Calculated properties

ScCoIr2B2 (space group Cccm), -2% biaxial strain in the (010) plane by HSE06 => ΔE vs. the undeformed cell 14.53 meV per atom, mean in-plane stress σ_∥ (positive = tensile) -9.976 GPa
In5As2Sb3 (space group #44), (001) in-plane biaxial strain of -4.5%, no out-of-plane cell relaxation by r²SCAN => ΔE vs. the undeformed cell 49.25 meV per atom, mean in-plane stress σ_∥ (positive = tensile) -5.990 GPa
scandium(III) iodide (ScI3) (space group #148), (0001) biaxial strain, ε = -3% by rVV10 => ΔE vs. the undeformed cell 10.42 meV per atom, mean in-plane stress σ_∥ (positive = tensile) -1.585 GPa
Li2Ba2ZrS5 (space group #12), (001) in-plane biaxial strain of +1%, no out-of-plane cell relaxation by PET-MAD-S 1.6 (machine-learned potential) => ΔE vs. the undeformed cell 1.709 meV per atom, mean in-plane stress σ_∥ (positive = tensile) 1.155 GPa
Mg3STe2 (space group P-3m1), +2% biaxial strain in the (10-10) plane, other dimensions held by LDA+SOC => ΔE vs. the undeformed cell 7.506 meV per atom, mean in-plane stress σ_∥ (positive = tensile) 2.589 GPa
chalcopyrite beryllium silicon nitride, (110) in-plane biaxial strain of +2%, no out-of-plane cell relaxation by PET-MAD-S 1.6 (machine-learned potential) => ΔE vs. the undeformed cell 12.34 meV per atom, mean in-plane stress σ_∥ (positive = tensile) 11.23 GPa
Cu2CdSiS2Te2 (space group #5), +1% [001] uniaxial strain by PET-OMat-S (machine-learned potential) => ΔE vs. the undeformed cell 0.321 meV per atom, uniaxial tensile stress (negative in compression) 0.441 GPa
InGaN2 (space group #156), -3% [0001] uniaxial strain by PBEsol => ΔE vs. the undeformed cell 9.963 meV per atom, uniaxial tensile stress (negative in compression) -7.477 GPa
SrPtGe3 (space group I4mm), +3.6% uniaxial strain along [001] by PET-MAD-S 1.6 (machine-learned potential) => ΔE vs. the undeformed cell 7.797 meV per atom, uniaxial tensile stress (negative in compression) 3.358 GPa
Mg4ZnO5 (space group #71), (010) biaxial strain, ε = -2% by LDA => ΔE vs. the undeformed cell 8.536 meV per atom, mean in-plane stress σ_∥ (positive = tensile) -7.832 GPa
zinc-blende SiGe (space group #216), +3% shear deformation between [001] and [110] by SevenNet-l3i5 (machine-learned potential) => ΔE vs. the undeformed cell 2.787 meV per atom, shear stress σ_s 1.360 GPa
NaYAs2O7 (space group #5), -2% [100] uniaxial strain by r²SCAN => ΔE vs. the undeformed cell 1.670 meV per atom, uniaxial tensile stress (negative in compression) -1.864 GPa
Mg2C3 (space group Pnnm), -1.2% biaxial strain in the (001) plane by vdW-DF => ΔE vs. the undeformed cell 2.389 meV per atom, mean in-plane stress σ_∥ (positive = tensile) -2.409 GPa
Ba2SrW2O9 (space group #166), +3.38% shear deformation between [1-100] and [0001] by PBEsol => ΔE vs. the undeformed cell 2.724 meV per atom, shear stress σ_s 1.936 GPa
chalcopyrite cadmium germanium diphosphide (space group #122), [001] axis strained by -1.5%, remaining dimensions unchanged by PET-OMat-S (machine-learned potential) => ΔE vs. the undeformed cell 1.406 meV per atom, uniaxial tensile stress (negative in compression) -1.315 GPa
SnSi2Ge3 (space group #8), (001) biaxial strain, ε = -1% by r²SCAN => ΔE vs. the undeformed cell 2.283 meV per atom, mean in-plane stress σ_∥ (positive = tensile) -1.574 GPa
CsBrF2 (space group #166), (0001) biaxial strain, ε = -1.5% by vdW-DF-C09 => ΔE vs. the undeformed cell 1.351 meV per atom, mean in-plane stress σ_∥ (positive = tensile) -0.690 GPa
tellurium (Te) (space group #152), +1% [0001] uniaxial strain by PBEsol+D3(BJ) (remark: doubtful: it relaxed to a cell whose proportions differ from the given one's by over 8%) => ΔE vs. the undeformed cell 0.612 meV per atom, uniaxial tensile stress (negative in compression) 0.606 GPa
GeSi7 (space group P-4m2), -3% uniaxial strain along [001] by r2SCAN+rVV10 => ΔE vs. the undeformed cell 7.354 meV per atom, uniaxial tensile stress (negative in compression) -3.743 GPa
PbCdSn2Se4 (space group Pmmm), +2.25% shear strain between [100] and [010] by PBEsol => ΔE vs. the undeformed cell 0.520 meV per atom, shear stress σ_s 0.304 GPa
B1 cadmium monoxide, (001) biaxial strain, ε = +2.4% by HSE06 => ΔE vs. the undeformed cell 8.218 meV per atom, mean in-plane stress σ_∥ (positive = tensile) 3.946 GPa
Ti2Sn3S7Se3 (space group #156), -1.5% [11-20] uniaxial strain by r2SCAN+D3(BJ) => ΔE vs. the undeformed cell 2.038 meV per atom, uniaxial tensile stress (negative in compression) -1.964 GPa
strontium metavanadate (SrV2O6) (space group #12), (010) in-plane biaxial strain of +2.4%, no out-of-plane cell relaxation by CHGNet 0.3.0+D3(BJ) (machine-learned potential) => ΔE vs. the undeformed cell 4.167 meV per atom, mean in-plane stress σ_∥ (positive = tensile) 1.857 GPa
Cs2PbCl2At2 (space group #139), -2% [110] uniaxial strain by r²SCAN => ΔE vs. the undeformed cell 1.367 meV per atom, uniaxial tensile stress (negative in compression) -0.487 GPa